First-principles data

When a (110)-oriented surface of RhTaO4 (No. 109) (4.7 Å thick film) is calculated with r2SCAN, the average nearest-neighbor distance is 1.912 Å, the film thickness t from the outermost nuclear positions is 4.336 Å and the smallest interatomic separation is 1.825 Å.